DFT results

When the complex formed by a carbon dopant on an aluminum site and a zinc dopant on an aluminum site in α-Al2O3 (R-3c, No. 167) (charge +1, spin 1/2, about C1 symmetry, nucleus: Al with 6 O at 1.83 to 1.99 Å, 1.83 Å from the atom with the most spin) is calculated with HSE06 (remark: the isotropic part lacks core polarization), the isotropic ²⁷Al HFCC is -25.8 MHz and the ²⁷Al anisotropic hyperfine constant b (A∥ = a + 2b) is 1.33 MHz.
We ran PBEsol on HSE06 geometries on the complex formed by a hafnium dopant on an aluminum site and a nitrogen vacancy defect in wurtzite AlN (P63mc, No. 186) (charge 0, spin 1, about Cs symmetry, nucleus: Al with 4 N at 1.87 to 1.90 Å, 5.31 Å from the atom with the most spin, mean of 2 alike) (remark: the isotropic part lacks core polarization) and found that its isotropic ²⁷Al HFCC is 11.8 MHz and its ²⁷Al anisotropic hyperfine constant b (A∥ = a + 2b) is 0.92 MHz.